rutile SnO2 (P42/mnm), P on O's site, charge +3, P relaxed off the site, like an interstitial beside a vacancy, no free-carrier scattering, 1e20 defects/cm³, averaged over directions by HSE06 (partly with r2SCAN force constants) + T-matrix and Boltzmann transport (remark: the same calculation in r2SCAN missed its lab check on dopants that give free carriers; the defect's scattering is probably a little low) → 200 K lattice thermal conductivity 27.5 W/mK, 400 K lattice thermal conductivity 17.3 W/mK, 600 K lattice thermal conductivity 12.9 W/mK
(2×2)-O/Ru(0001) (0.25 ML, hcp hollow), C atom (bonded to 3 C) of intact adsorbed Pt(MeCp)Me3, coverage 0.99 per nm² by r2SCAN+rVV10 (remark: partly dissociated, with a bond stretched by over 18%) → Δz above the uppermost heavy atom of the adsorbate-free surface 2.1 Å
alpha-MoTe₂, cobalt interstitial (Coᵢ) by r2SCAN+rVV10 with HSE06 band edges (remark: a lower state may be missing; less sure for a partly filled d or f shell) → (+1/0) defect level above the top of the valence band 0.39 eV, (+1/0) defect level below the bottom of the conduction band 0.80 eV, (0/-1) defect level above the top of the valence band 0.81 eV, (0/-1) defect level below the bottom of the conduction band 0.38 eV
a-In-Ga-O (cation ratio In:Ga = 1:1), Ga atom (with a share of the trapped electrons; neighbours O at 1.87, 1.89 and 1.89 Å; nearest metal Ga at 2.40 Å; 3.89 Å from the defect) at interstitial H (charge -1; as a hydroxyl; nearest metals Ga at 2.6 Å, In at 2.6 Å, In at 2.6 Å, Ga at 3.1 Å and In at 3.2 Å) by r2SCAN meta-GGA (remark: such values missed their lab check; a learned potential made the glass; it may ionize in a larger cell; metals trap two of the electrons, and in HSE06 such forms are almost never as stable as charge +1; includes a lasting rearrangement of the glass) → gallium-71 quadrupolar coupling C_Q -19.2 MHz, EFG tensor asymmetry 0.89
adatom of Zr on free-standing monolayer ZrNCl (β) by r2SCAN+rVV10 with spin–orbit coupling (remark: depends on the cell's size; a carrier spreads over the cell; the same atoms are lower as another defect; such values missed their lab check) → (+2/+1) defect level above the top of the valence band 1.29 eV, (+2/+1) defect level below the bottom of the conduction band 0.90 eV, (+2/+1) charge transition level relative to the vacuum level -5.66 eV
substitutional palladium impurity on a host site 4.6 Å below the stepped (211) face of iridium by r2SCAN+rVV10 on rescaled rev-vdW-DF2 geometries (remark: the same calculation in rev-vdW-DF2 missed its lab check on pure metals) → substitution energy of Pd for Ir relative to bulk Pd and bulk Ir 0.46 eV
Al₂O₃ on InGaZn₄O₇ (both amorphous), In atom (bonded to 6 O at 2.15 to 2.41 Å; bonded to the added O; 0.6 Å into the amorphous InGaZn4O7 from the interface) at interstitial O (charge 0; 2.5 Å into the amorphous InGaZn4O7 from the interface) in a stack by r2SCAN ΔSCF on HSE06 geometries (remark: atoms' shifts narrowly missed their lab check; one small model of the interface; includes a wider rearrangement of the stack; atoms move off their sites) → In 3d BE shift (reference: mean peak position inside the amorphous InGaZn₄O₇, defect absent) 0.35 eV
Nb2N (P-31m), dissolved Sn, rich limits set by the pure elements or spontaneous vacancies, ignoring other compounds by PBEsol on r2SCAN geometries (remark: not checked against measurements; a lower, disordered structure isn't counted; this route is in doubt) → activation energy for interstitial diffusion at equilibrium under Nb-rich conditions, referenced to the most stable site 5.95 eV, activation energy for interstitial diffusion at equilibrium under N-rich conditions, referenced to the most stable site 7.55 eV
pristine hexagonal La₂O₃(0001), B atom (in B2H6; bonded to 4 H, and to La of the surface) of reacted B2H6 (rearranged), coverage 0.83 per nm² by HSE06 ΔSCF on r2SCAN+rVV10 geometries (remark: its lab check passed, but had no case like this; other products may be lower; a little less sure, as it converged slowly) → BE(B 1s) relative to E_vac of the surface prior to adsorption (single-line experimental calibration) 192.78 eV
Al₈SbAs₇ (F4̄3m), substitutional gold on the aluminum site (Au_Al), an ordered alloy, on the 16e site with 3 As + 1 Sb neighbours at a mean 2.49 Å, with the pure elements as reservoirs by HSE06 hybrid DFT (remark: not checked against measurements) → energy of defect formation with the Fermi level at the gap centre 2.40 eV, favored charge state for the Fermi level at the gap center -1 e, charge-state +1 formation energy (EF at the VB maximum) 2.46 eV, charge-state 0 formation energy (EF at the VB maximum) 2.67 eV, charge-state -1 formation energy (EF at the VB maximum) 3.23 eV, charge-state -2 formation energy (EF at the VB maximum) 4.67 eV
cubic SrTiO₃, substitutional scandium on the strontium site (Sc_Sr), with the pure elements as reservoirs by r2SCAN with HSE06 band edges (remark: not checked against measurements) → energy of defect formation with the Fermi level at the gap centre -0.85 eV, favored charge state for the Fermi level at the gap center 1 e
oxygen adatom on Si-terminated WSi₂(112) (tetragonal) bearing 12.1 preadsorbed oxygen atoms per square nanometre, 1.24 nm² cell by RPBE//rev-vdW-DF2 (remark: the same calculation in rev-vdW-DF2 missed its lab check on clean surfaces; the surface itself rearranges; the layer rearranges into a higher form than its reference, and a lower one may exist; may include a further rebuilding of the surface) → formation energy with H₂O(g) and H₂(g) as reference states -0.59 eV, change in adsorbate binding energy from the clean surface (positive = weakened, negative = strengthened) -0.04 eV
amorphous Ga-Zn oxide (Ga:Zn = 1:1), Ga atom (bonded to 4 O; 3.96 Å from the defect) at an O vacancy (charge 0; the missing O was bonded to 2 Ga and 1 Zn; nearest metals Ga at 1.5 Å, Ga at 1.7 Å, Zn at 2.5 Å, Ga at 3.5 Å and Ga at 3.8 Å) by r2SCAN meta-GGA (remark: not checked against measurements; a learned potential made the glass; with the core hole its sign may differ) → Ga 1s XPS binding energy shift (initial-state approximation) referenced to the mean of all Ga sites in the defect-free film 0.14 eV, change in the atom's initial-state Ga 1s binding energy on introducing the defect 0.02 eV
the aqueous cleavage of the B-O bond of B(OH)2-OSi(OH)3 (a cluster model of borosilicate glass) by water, 4 further explicit waters, in pure water, associative path by LC-ωPBE-D3(BJ)/SMD//B3LYP-D4 (remark: this method missed its lab check) → G_rel of the reactant complex (RC) at 25 °C, with the infinitely separated reactants set to zero 12.7 kJ mol⁻¹, first transition-state free energy referenced to the reactants at infinite separation (boron–oxygen bond formation, 25 °C) 42.2 kJ mol⁻¹, relative free energy ΔG of the adduct IM1 at 25 °C (separated reactants taken as zero) 29.0 kJ mol⁻¹, Gibbs free energy change from the separated reactants to the second intermediate, an adduct, at 25 °C 48.2 kJ mol⁻¹, TS3 free energy relative to infinitely separated reactants (B–O scission with 2 H transfers, T = 25 °C) 52.1 kJ mol⁻¹, product-complex free energy at 25 °C, referenced to the free reactants 17.6 kJ mol⁻¹
GaN, iron–nitrogen complex (Fe_Ga–Nᵢ), net spin 4 μB at charge 0 and 3 μB at charge -1 by HSE06 hybrid DFT → offset ΔQ of the potential energy curve minima for charge states 0 and -1 1.77 amu^½ Å, ΔR_max between charge states 0 and -1 0.14 Å
bare bixbyite Y₂O₃(111) surface, reaction Y* + 3 HCl(g) + 2 THF(g) → Y vacancy holding 3 H + YCl3(THF)2(g) at a top Y atom (originally bonded to 5 O), 1.94 nm² cell by ωB97M-V//r2SCAN+rVV10 (remark: not checked against measurements) → overall energy of reaction per atom etched -2.94 eV
polar orthorhombic (Pca21) Hf0.5Zr0.5O2 with Y on 9.38% of the cation sites and V on 9.38% of the cation sites, stress-free, one quasi-random Hf13Zr13Y3V3O64 cell, single domain, axis 1 the long one and 3 along the polarization as counted from fluorite by HSE06 hybrid DFT (remark: not checked against measurements; the polar phase is strongly distorted) → stress-form piezoelectric constant (e31) -2.55 C m⁻², stress-form piezoelectric constant (e32) -1.90 C m⁻², stress-form piezoelectric constant (e15) -0.65 C m⁻², stress-form piezoelectric constant (e24) 0.69 C m⁻²
adsorbed Al(CH₃)Br on the Al-terminated ZrAl₃(110) slab in the D0₂₃ structure by rev-vdW-DF2 → nearest surface Zr distance from adsorbate Al 2.80 Å, shortest adsorbate-surface Al-Al bond length 2.88 Å, nearest surface Al distance from adsorbate Br 2.54 Å, adsorbate Al–Br bond length 2.60 Å, adsorbate Al–C bond length 1.97 Å, adsorbate C–H bond length 1.10 Å
Ti substituting for Ni at the coincidence interface of Si-terminated NiSi2(111) with O-terminated α-quartz SiO2(0001), substituting on the most open Ni site, one solute atom per 0.88 nm², matched at 7:4 surface cells, rotated by 19.1°, SiO2 strained by 2.4% and 2.4% by r2SCAN meta-GGA (remark: not checked against measurements; an idealized interface, with no sites tried inside the SiO2; the partner has distorted; the two sides sheared, so it depends on the coverage) → segregation energy from its most stable form, off the lattice sites beside an empty Ni site, in bulk NiSi2 (negative if bound) -0.55 eV
bare wurtzite ZnO(101̄0), band of the Hf-Cl stretch of Cl bonded to Hf (mixed with the antisymmetric Zn-O stretch of O bonded to Hf and three Zn; one mode per cell) at the reacting site after the step HfCl4 → HfCl3* + Cl*, 1.3 nm² cell by r2SCAN+rVV10 (remark: not checked against measurements; the product may have lower forms; less sure, as it couples to atoms that were held) → absolute IR intensity A per cell (E-field perpendicular to the surface) 8.3 km/mol
reactant complex of the gas-phase ligand exchange MoO2(acac)2 + AlCl3 → MoO2(acac)Cl + Al(acac)Cl2, singlet; acac: acetylacetonate by PBE0-D3(BJ)//ωB97X-D3(BJ) (ωB97X-V for some structures) (remark: not checked against measurements) → 298 K enthalpy referenced to the isolated reactants -181.0 kJ mol⁻¹
NbP (I41md), free-standing 1.75 nm thick (112) film, 16 atomic layers, unlike faces with the top one Nb-terminated, 300 K, current along [1-10] by r2SCAN meta-GGA (remark: not checked against measurements; magnetic here, unlike the bulk, perhaps spuriously; functionals differ widely on its moments) → ballistic Landauer conductance per unit width at μ − EF = -0.2 eV 1.76 G₀/nm, ballistic Landauer conductance per unit width at μ − EF = -0.1 eV 2.15 G₀/nm, ballistic Landauer conductance per unit width at μ − EF = +0.1 eV 2.65 G₀/nm, ballistic Landauer conductance per unit width at μ − EF = +0.2 eV 3.57 G₀/nm
layered hexagonal (held flat) AlN with Be on 16.7% of the cation sites and Sn on 16.7% of the cation sites, stress-free, one quasi-random Al32Be8Sn8N48 cell by HSE06 on r2SCAN+rVV10 geometries (remark: not checked against measurements) → energy relative to the wurtzite phase 290.7 meV per formula unit
HfN(100) slab, initially bare, with F surface coverage of 4.9 atoms per square nanometre, 0.81 nm² cell by r2SCAN+rVV10 (remark: r2SCAN+rVV10's magnetism here may be an artefact) → mean net atomic charge (Bader) before modification, surface Hf that gains 1 added F neighbours 2.04 e, avg. Bader partial charge, surface Hf carrying 1 added F, after modification 2.40 e, starting mean length of the surviving Hf–N back bonds at surface Hf to which 1 added F will be bonded 2.238 Å, mean Hf–N back-bond length after modification, intact back bonds of surface Hf bonded to 1 added F 2.292 Å